Calculations on the gas-phase ion-pair formation e⁻ + SiH(NEt2) → SiH⁻ + NEt2⁺ (rearranged) + e⁻ with CCSD(T)//ωB97X-D3(BJ) (remark: not checked against measurements) yield a 0 K thermochemical limit for the reaction of 7.95 eV.
Calculations on Al in place of one Rh atom 5.2 Å below the Rh(110) surface with RPBE on rescaled rev-vdW-DF2 geometries (remark: the same calculation in rev-vdW-DF2 missed its lab check on pure metals; run without spin, though it may be magnetic) yield a ΔE<sub>sub</sub> (Al from Al(s), Rh to Rh(s)) of -1.90 eV.
Calculations on the reaction MoF6 → MoF5* + F* on bare amorphous Al2O3 (1.11 nm² cell, gas at 10 Pa) with transition-state theory on optB88-vdW//r²SCAN+rVV10 (remark: r2SCAN+rVV10 missed its lab check on sticking probabilities; a higher saddle may lie on the way; one patch of a glass that a learned potential made; the adsorbed molecule has a nearly broken bond) yield a log k (base 10, k in s⁻¹) for the surface reaction from the adsorbed state at 250 °C of 12.5.
With RPBE, we obtain for the Sc vacancy on Al-terminated L12 Al3Sc(110) (unreconstructed surface, lowest-energy termination) (remark: the same calculation in r2SCAN missed its lab check on pure metals' adatoms; a lower path may exist) an E<sub>m∥</sub>, migration barrier in the [001] direction of 1.88 eV and a ΔE<sub>f</sub> + ΔE<sub>m</sub> for diffusive transport along [001], stoichiometric crystal at 300 °C of 2.88 eV.
Calculations on SiH on Si-terminated RhSi(011) in the MnP structure, indexed with b < a < c with RPBE//rev-vdW-DF2 (remark: the same calculation in rev-vdW-DF2 missed its lab check) yield a formation energy with SiH<sub>4</sub>(g) and H<sub>2</sub>(g) as reference states of -0.37 eV.
With vdW-DF2, we obtain for HfCp2Cl2 adsorbed on bare Ru(0001) (coverage 0.99 per nm², intact) (remark: at best metastable, as a reacted form is lower in r2SCAN+rVV10) a shortest Cl-Ru bond length between adsorbate and surface of 2.57 Å.
With transition-state theory on rev-vdW-DF2//r²SCAN+rVV10, we obtain for butylphosphonic acid adsorbed on model of the native oxide film on cobalt, wurtzite CoO(0001) with bridging OH at a surface density of 5.7 nm⁻² (supercell area 1.40 nm², p<sub>gas</sub> = 10 Pa) (remark: not checked against measurements; this method nearly closes the oxide's gap) a log10 of the equilibrium fractional coverage by the intact molecule at 250 °C, ignoring reactions of -0.2.
With r2SCAN, we obtain for Lu<sub>5</sub>Ge<sub>3</sub> (No. 193) (at the r2SCAN equilibrium geometry) a Fermi velocity averaged over the Fermi surface of 3.19 ×10⁵ m/s.
With r2SCAN, we obtain for O at the Σ9 (111)/(-1-15)[1-10] asymmetric tilt grain boundary in fcc Cu (interstitially segregated, 3.01 solute atoms per square nanometre) (remark: a lower structure may exist) a shortest O–Cu interatomic distance of 1.93 Å, a QTAIM (Bader) atomic charge of the O solute of -1.09 e and a segregation-induced normal expansion of the grain boundary, relative to the undecorated boundary of 0.27 Å.
Calculations on C_i at an asymmetric Σ27 GB in bcc W ((1 -4 1)/(-11 -4 5), 35.4°) (number 11 of 77 candidate sites, most stable first, ranked by a machine-learned force field, solute areal density 0.78 nm⁻²) with r²SCAN + Landauer transport (remark: this method missed its lab check on pure metals' clean boundaries) yield an excess specific resistance relative to the clean boundary of 0.102 fΩ m², an AR of 1.55 fΩ m², a mean electron reflection probability for incidence from the (1 -4 1) grain of 57.6 %, a mean electron reflection probability for incidence from the (-11 -4 5) grain of 56.6 % and a Landauer conductance divided by cross-sectional area of 0.3673 ×10¹⁵ S/m².
Calculations on single Mn atom on freestanding 1T-TiS<sub>2</sub> monolayer with one S vacancy in the top S layer (TS for passing through the sheet) with r²SCAN+rVV10 yield a h above the central plane of the sheet of -0.44 Å, a Mn Bader charge of 0.86 e, an atomic moment of manganese by Hirshfeld analysis of 3.71 μB, a net spin moment of 1 μB, a minimum Mn–S distance of 2.23 Å and a minimum Mn–Ti distance of 2.52 Å.
With r²SCAN+rVV10, we obtain for the reaction In* + 3 F* + Zn(C2H5)2(g) → In vacancy + InF2(C2H5)(g) + ZnF(C2H5)(g) at a top In atom (originally bonded to 3 O and 3 F) on fluorinated bixbyite In<sub>2</sub>O<sub>3</sub>(111) with 3.4 F/nm² (periodic surface cell, 1.78 nm² in area) (remark: this method missed its lab check on which materials etch) an overall reaction energy per atom removed of 5.79 eV.